{"formula": "product adduct Nb(N(CH₃)₂)4(OOH)···HN(CH₃)₂ of the gas-phase protolysis of Nb(N(CH₃)₂)5 by H₂O₂", "case": "calculated as a singlet", "xc": "ωB97X-D3(BJ)", "Nb–N distance (bond broken in the reaction) [Å]": 3.92, "niobium-nitrogen bond order from Mayer analysis for the bond that the reaction breaks": 0.02, "H–O distance (bond broken in the reaction) [Å]": 2.93, "hydrogen-oxygen bond order from Mayer analysis for the bond that the reaction breaks": 0.00, "Nb–O distance (bond formed in the reaction) [Å]": 1.97, "bond order (Mayer) of the Nb–O bond formed on going from reactants to products": 1.21}
{"formula": "a shorted capacitor of wurtzite Zn0.67Mg0.33O (0001) between Rh-ended RhAl(001) electrodes", "case": "8 cation planes thick, ordered alloy with zigzag chains of the rarer cation, CsCl-type RhAl strained to fit the film, abrupt single-domain model", "xc": "PBEsol on r2SCAN+rVV10 geometries", "remark": "the same calculation in HSE06 missed its lab check; the electrode is strained by up to 5.8%; a band edge may be pinned at the Fermi level", "electron barrier height for polarization directed away from the interface [eV]": -0.02, "n-type SBH (polarization into the interface) [eV]": 0.26, "hole Schottky barrier height with polarization pointing away from the interface [eV]": 1.64, "hole SBH at the interface on the head side of the polarization vector [eV]": 1.36}
{"formula": "boron-doped GaSb (F-43m) with a dopant concentration of 5.5×10²⁰ atoms/cm³ (3.12% of the gallium replaced)", "case": "without spin-orbit coupling, r2SCAN+rVV10 cell size and shape kept as before doping, periodically spaced neutral dopants", "xc": "TASK on r2SCAN geometries", "remark": "not checked against measurements", "rms electron–defect scattering matrix element of the dopant multiplied by supercell volume Ω, for q = 0.89 Å⁻¹ at 0.14 eV from the conduction band edge [eV Å³]": 130}
{"formula": "zinc-blende ZnTe", "case": "vacant Te site, μ_tot(q = +1) = 1 μB, μ_tot(q = 0) = 0 μB", "xc": "HISS", "remark": "one charge is never the lowest (negative U); from an extrapolated curve; such values missed their lab check", "reorganization energy in charge state +1, from the optimized geometry of charge state 0 [eV]": 0.97}
{"formula": "(0001) face of beta-Si₃N₄ bearing 6.0 OH and 6.0 NH species per square nanometre", "case": "N atom (in C11H24N3Zr; bonded to H, 2 C and Zr) of reacted ZrCp(NMe2)3 (turned into C11H24N3Zr (with H from the slab, on O)), surface concentration Γ = 0.67 nm⁻²", "xc": "PBEsol ΔSCF on r2SCAN+rVV10 geometries", "remark": "its lab check passed, but had no case like this; the surface is metastable, as it has a lower form; other products may be lower", "E_B(N 1s) (adsorbate-free surface E_vac = 0, calibrated to one experimental line) [eV]": 405.14, "N 1s CLS relative to the substrate component [eV]": 2.23}
{"formula": "bare MgO(100)", "case": "reaction TiCl4 → TiCl3* + Cl* (dissociative adsorption), 1.41 nm² cell", "xc": "r2SCAN+rVV10", "remark": "not checked against measurements", "pre-reaction adsorption energy, negative when bound [eV]": -2.31, "energy of reaction from isolated reactants to product, at the best site identified [eV]": -0.49}
{"formula": "amorphous Si2N2O with 1.7 NH2, 3.4 OH and 3.4 NH per nm²", "case": "etch step (*O)SiF3 + HF(g) + HF(g) → *OH + HF(g) + SiF4(g) (HF breaking the last Si-O back bond, with a second HF as the proton's relay; once the site has reacted with 2 HF; the site also has a dative bond to *NH2), at the Si that starts bonded to F at 1.64, F at 1.64, F at 1.67, N at 1.75 and O at 1.77 Å, whose 1.77 Å bond breaks, 1.18 nm² cell", "xc": "HSE06-D3(BJ)//r2SCAN+rVV10", "remark": "its edge-sharing tetrahedra may be unusually reactive; one patch of a glass that a learned potential made; one site of one small amorphous model; the reference surface relaxed to a lower form; the surface is metastable, as it has a lower form", "calculated post-step slab gap (thin slab, incl. surface states, free of gaseous products) [eV]": 4.93, "E_HOMO of the reacted slab (E_vac = 0, any gas product removed) [eV]": -5.92, "position of the slab's lowest empty electronic level after the step and loss of any gaseous product (vacuum level set to zero) [eV]": -0.99}
{"formula": "the third transition state in the aqueous cleavage of the Si-N bond of Si(OSiH3)3-NHSiH3 (a cluster model of silicon oxynitride) by H2PO4⁻", "case": "3 further explicit waters, etchant at 1 mol/L, associative path; at this point: Si-N breaks", "xc": "ωB97M-V/SMD//B3LYP-D4", "Si-N Wiberg bond order (bond to the leaving group)": 0.19, "IAO net charge q(Si) of the central atom [e]": 1.88, "partial charge on the leaving nitrogen from intrinsic atomic orbital analysis [e]": -0.97}
{"formula": "a free-standing (001) film of 3 cation layers cut from polar orthorhombic (Pca21) HfO2", "case": "polar axis c, 1×2 cell, with 1 × (O²⁻ added on the positive face and O²⁻ taken off on the negative face) per 52 Å² cell", "xc": "r2SCAN on r2SCAN+rVV10 geometries", "remark": "not checked against measurements; the bare film is only metastable; it may have no barrier to the lower form; only metastable", "E(film with charges on its faces) − E(bare film), per charge pair [eV]": -2.145}
{"formula": "NbAs", "sg": "I41md", "case": "free-standing 0.68 nm thick (112) film, 6 atomic layers, unlike faces with the top one Nb-terminated, with 3.2 O atoms/nm² adsorbed in an ordered layer on the top face", "xc": "DFT-r2SCAN", "remark": "magnetic here, unlike the bulk, perhaps spuriously; functionals differ widely on its moments", "Fermi-level DOS normalized per conductor atom [states/(eV atom)]": 0.110}
{"formula": "the reaction Cu(acac)2* → Cu(CH3C(O)CHC(CH2)O)(acac)* + H* on Al-terminated θ-CuAl2(001)", "case": "acac: acetylacetonate", "xc": "optB88-vdW//rev-vdW-DF2", "remark": "the same calculation in rev-vdW-DF2 missed its lab check; the surface itself rearranges; it probably has a faster way to split", "E_a from the adsorbed reactant [eV]": 1.16}
{"formula": "monoclinic zirconium oxide", "sg": "P2₁/c", "case": "La replacing Zr adjacent to C replacing O, charge 0, spin 1/2, on the O site with 4 Zr at a mean 2.21 Å, about C1 symmetry, nucleus: O with 3 Zr at 2.03 to 2.16 Å, 4.55 Å from the atom with the most spin", "xc": "DFT-HSE06", "atomic p spin population ρ_p (PAW sphere) [electrons]": 0.011}
{"formula": "clean tantalum (110) surface", "case": "ordered monolayer of the alcohol C10H5F17O (R-OH → RO* + ½ H2, R = 1H,1H,2H,2H-perfluorodecyl), grafting density 3.72 molecules/nm², 2 per simulation cell", "xc": "BEEF-vdW on rev-vdW-DF2 geometries", "remark": "this kind of calculation missed its lab check; such changes were mostly too negative", "work function change upon coating [eV]": -0.04}
{"formula": "amorphous In-Ga-Zn-O (In:Ga:Zn = 1:2:1)", "case": "In atom (bonded to 6 O; to 5 O without the defect; 2.70 Å from the defect) at interstitial H (charge -1; as a hydroxyl; nearest metals In at 2.5 Å, Zn at 2.6 Å, In at 2.7 Å, In at 2.7 Å and Zn at 2.8 Å)", "xc": "LAK on r2SCAN geometries", "remark": "such values missed their lab check, which had only other elements; a learned potential made the glass; it may ionize in a larger cell; metals trap two of the electrons, and in HSE06 such forms are almost never as stable as charge +1; includes a lasting rearrangement of the glass", "quadrupole coupling constant C_Q of ¹¹⁵In [MHz]": 238}
{"formula": "amorphous ternary oxide containing gallium and zinc in a mole ratio of 1 to 1", "case": "O atom (bonded to 2 Ga and 2 Zn; 2.72 Å from the defect) at an O vacancy holding two H (charge 0; as two H on metals; the missing O was bonded to 2 Ga and 1 Zn; nearest metals Ga at 1.7 Å, Ga at 2.0 Å, Zn at 2.4 Å, Zn at 3.0 Å and Zn at 3.3 Å)", "xc": "LAK on r2SCAN geometries", "remark": "such values missed their lab check; a learned potential made the glass", "C_Q(¹⁷O) [MHz]": 4.09}
{"formula": "carbon in place of oxygen plus added hydrogen close to where amorphous Al₂O₃ meets the (001) surface of bixbyite-phase In₂O₃", "case": "located in bixbyite-type In₂O₃ at a distance of 2.5 Å from interface 1", "xc": "DFT-r2SCAN", "remark": "one site in one model; includes a wider rearrangement of the stack; the passivant doesn't stay bonded at the defect; an unsure charge correction; its depth differs with its charge; not checked against measurements", "H removal energy referenced to the free atom at E_F = E_v + E_g of bixbyite In₂O₃ (positive if bound) [eV]": 2.71}